amorphous SiO$_2$ with 4.1 OH/nm², reaction O-H* + Ru(tmm)(CO)3 → O-Ru(CO)3(tmm·H)* (Ru(tmm)(CO)3 = tricarbonyl(trimethylenemethane)ruthenium) at a full inhibitor layer of CF3COOH (bound by CF3COOH + OH* → C2O2F3* + H2O; 3.4 per nm²), 1.45 nm² cell by rev-vdW-DF2//r²SCAN+rVV10 (remark: not checked against measurements; a higher saddle may lie on the way; from a constrained structure, not a true saddle; one patch of a glass that a learned potential made; the slab has a lower form) => apparent barrier (transition state vs. separated reactants) 1.51 eV, transition-state energy relative to the adsorbed state 2.02 eV, increase in TS energy caused by the inhibitor, relative to the uninhibited surface, each at its best site 1.28 eV